Compound & System & Method & Remark & ¹⁷O quadrupole coupling constant (C_Q) [MHz] & Asymmetry parameter of the nuclear quadrupole interaction \\
\hline
amorphous InGaZnO4 (cooled at 270 K/ps) & O atom (bonded to 2 In and 1 Ga at 1.81 to 2.09 Å), defect-free, quenched sample 4 & r2SCAN meta-GGA & such values missed their lab check; a learned potential made the glass & 4.44 & 0.42 \\
a-InGaZnO (In:Ga:Zn = 5:1:6) & O atom (bonded to 2 In and 2 Zn at 2.02 to 2.36 Å), non-defective cell, melt-quench realization 4 & r2SCAN meta-GGA & such values missed their lab check; a learned potential made the glass; the sign means little, as η is near 1 & -2.47 & 0.99 \\
amorphous Ga-Zn oxide (Ga:Zn = 5:1) & O atom (bonded to 3 Ga at 1.84 to 2.07 Å), defect-free, quenched sample 2 & r2SCAN meta-GGA & such values missed their lab check; a learned potential made the glass & 5.40 & 0.54 \\
In$_2$O$_3$ in the amorphous state & O atom (bonded to 4 In at 2.12 to 2.25 Å), non-defective cell, melt-quench realization 4 & r2SCAN meta-GGA & such values missed their lab check; a learned potential made the glass & 2.05 & 0.63 \\